Simulation summary

formula  space group  functional  shear modulus G [GPa]  Young's modulus [GPa]
intermetallic Fe4Co3  R-3m  DFT-r2SCAN  107  273